Crystal, Symmetry, Functional, Result, measured
InAl3Sb3As, P1, HSE06, calculated density 4.558 g/cm^3; average nearest-neighbour interatomic distance 2.585 Å; a 7.519 Å; unit-cell edge length b 8.685 Å; unit cell dimension c 8.685 Å; mean bond length at the Sb site for 4-fold coordination 2.695 Å, -
Co2CuNiP2, P-4m2, r2SCAN, calculated density 7.630 g/cm^3; average nearest-neighbour interatomic distance 2.173 Å; mean bond length at the Ni site for 8-fold coordination 2.343 Å; mean bond length at the Cu site for 8-fold coordination 2.343 Å, -
Ca4H7F, "P-43m, no. 215", HSE06, calculated density 1.929 g/cm^3; average nearest-neighbour interatomic distance 2.351 Å; a 5.434 Å; mean bond length at the F site for 4-fold coordination 2.348 Å; mean bond length at the H site for 4-fold coordination 2.354 Å, -
Al2La3Ge4, "C2/m, no. 12", r2SCAN, calculated density 6.037 g/cm^3; average nearest-neighbour interatomic distance 2.739 Å; a 11.73 Å; unit-cell edge length b 4.278 Å; unit cell dimension c 8.980 Å; β angle of the conventional unit cell 111.7 deg, -
GaAlMn6, "P4/mmm, no. 123", PBEsol, calculated density 7.852 g/cm^3; average nearest-neighbour interatomic distance 2.446 Å; mean bond length at the Ga site for 12-fold coordination 2.571 Å; mean bond length at the Al site for 12-fold coordination 2.573 Å, -
W4SeS7, Cm, r²SCAN+D3(BJ), calculated density 7.857 g/cm^3; average nearest-neighbour interatomic distance 2.414 Å; a 25.61 Å; unit-cell edge length b 3.185 Å; unit cell dimension c 5.513 Å; β angle of the conventional unit cell 102.4 deg, -
La8Te3S9, C2, HSE06, calculated density 4.429 g/cm^3; average nearest-neighbour interatomic distance 2.892 Å; a 12.11 Å; unit-cell edge length b 8.665 Å; unit cell dimension c 13.86 Å; β angle of the conventional unit cell 113.2 deg, -
Zr2Hf2CN, "C2, no. 5", r2SCAN, calculated density 9.522 g/cm^3; average nearest-neighbour interatomic distance 2.243 Å; mean bond length at the Zr site for 3-fold coordination 2.272 Å; mean bond length at the Hf site for 3-fold coordination 2.259 Å, -
ZrCu2S3, "C2/m, no. 12", r2SCAN, calculated density 4.626 g/cm^3; average nearest-neighbour interatomic distance 2.297 Å; a 18.42 Å; unit-cell edge length b 3.752 Å; unit cell dimension c 6.569 Å; β angle of the conventional unit cell 95.88 deg, -
LaS2, Immm, HSE06, calculated density 4.251 g/cm^3; average nearest-neighbour interatomic distance 2.568 Å; a 4.222 Å; unit-cell edge length b 5.579 Å; unit cell dimension c 13.47 Å; average S nearest-neighbor distance 2.448 Å, LaS2 (cubic): density 4.9 g/cm³ (theoretical density)
Zn2PdAg3Si4, "C2, no. 5", r2SCAN, calculated density 6.445 g/cm^3; average nearest-neighbour interatomic distance 2.464 Å; a 9.473 Å; unit-cell edge length b 7.042 Å; unit cell dimension c 5.552 Å; β angle of the conventional unit cell 110.5 deg, -
CdZn2Be2SSe4, "Imm2, no. 44", HSE06, calculated density 4.840 g/cm^3; average nearest-neighbour interatomic distance 2.291 Å; a 3.876 Å; unit-cell edge length b 19.66 Å; unit cell dimension c 5.485 Å; mean bond length at the Cd site for 4-fold coordination 2.565 Å, -
ZrSn3TeS7, Pm, rev-vdW-DF2, calculated density 4.544 g/cm^3; average nearest-neighbour interatomic distance 2.601 Å; a 8.871 Å; unit-cell edge length b 3.679 Å; unit cell dimension c 8.975 Å; β angle of the conventional unit cell 94.27 deg, -
GaAl3Se3S2, "Cm, no. 8", r2SCAN, calculated density 4.144 g/cm^3; average nearest-neighbour interatomic distance 2.457 Å; a 12.43 Å; unit-cell edge length b 3.731 Å; unit cell dimension c 9.434 Å; β angle of the conventional unit cell 124.2 deg, -
Au3Yb, "Pmmn, no. 59", r2SCAN, calculated density 16.18 g/cm^3, -
Ta4Se3S5, "Cm, no. 8", rVV10, calculated density 7.297 g/cm^3; average nearest-neighbour interatomic distance 2.528 Å; a 24.91 Å; unit-cell edge length b 3.450 Å; unit cell dimension c 5.968 Å; β angle of the conventional unit cell 95.78 deg, -
Ba2SrRuSb2O6, P-3m1, r2SCAN, calculated density 6.766 g/cm^3; average nearest-neighbour interatomic distance 2.227 Å; a 5.753 Å; unit cell dimension c 6.874 Å; mean bond length at the Ba site for 6-fold coordination 2.856 Å; mean bond length at the Sr site for 6-fold coordination 2.685 Å, -
Ca4MgCdP2As2, Cm, r2SCAN, calculated density 3.424 g/cm^3; average nearest-neighbour interatomic distance 2.726 Å; a 16.04 Å; unit-cell edge length b 4.231 Å; unit cell dimension c 7.273 Å; β angle of the conventional unit cell 90.21 deg, -
Co21Ni2Pt, Immm, r2SCAN, calculated density 9.734 g/cm^3; average nearest-neighbour interatomic distance 2.463 Å; a 4.998 Å; unit-cell edge length b 7.053 Å; unit cell dimension c 15.00 Å; mean bond length at the Pt site for 12-fold coordination 2.542 Å, -
RhFe7Mn4Si4, "P-43m, no. 215", PBEsol, calculated density 7.923 g/cm^3; average nearest-neighbour interatomic distance 2.383 Å; a 5.573 Å; mean bond length at the Fe site for 8-fold coordination 2.406 Å; mean bond length at the Rh site for 8-fold coordination 2.467 Å, -
ZnCdSiGeAs4, "I-4, no. 82", PBEsol, calculated density 5.184 g/cm^3; average nearest-neighbour interatomic distance 2.425 Å; a 5.763 Å; unit cell dimension c 11.15 Å; mean bond length at the Si site for 4-fold coordination 2.379 Å; mean bond length at the Ge site for 4-fold coordination 2.441 Å, -
Sn3ZrTe4S4, "P2/m, no. 10", rev-vdW-DF2, calculated density 5.380 g/cm^3; average nearest-neighbour interatomic distance 2.722 Å; a 8.955 Å; unit-cell edge length b 3.793 Å; unit cell dimension c 9.891 Å; β angle of the conventional unit cell 94.00 deg, -
Lu2La2Te2SeS, "P2/m, no. 10", r2SCAN, calculated density 7.505 g/cm^3; average nearest-neighbour interatomic distance 2.889 Å; a 7.355 Å; unit-cell edge length b 4.193 Å; unit cell dimension c 7.540 Å; β angle of the conventional unit cell 108.9 deg, -
Cs3KNa2P3H3, R3, HSE06, calculated density 2.737 g/cm^3; average nearest-neighbour interatomic distance 2.286 Å; a 9.093 Å; unit cell dimension c 14.74 Å; mean bond length at the Na site for 6-fold coordination 3.144 Å; mean bond length at the K site for 6-fold coordination 3.219 Å, -